Compound & Space group & Method & Remark & Result \\
\hline
Gd$_7$O$_{12}$ & No. 148 & DFT-r2SCAN & may be too low, without LO-TO splitting & highest phonon frequency ω$_{max}$ 525 cm⁻¹ \\
PdSnSe3 & C2/m & r²SCAN+rVV10 & without LO-TO splitting & highest optical phonon frequency at Γ 264 cm⁻¹ \\
BiVO$_5$P & No. 2 & DFT-HSE06 & - & ion-clamped dielectric constant 3.98; refractive index 2.00; optical birefringence 0.088; reflectivity below the band gap 0.111; clamped-ion polarisability 12.3 Å³ per formula unit \\
IrGe$_4$ & No. 152 & DFT-r2SCAN & - & average vibrational frequency of the iridium atoms 139 cm⁻¹; average vibrational frequency of the germanium atoms 165 cm⁻¹ \\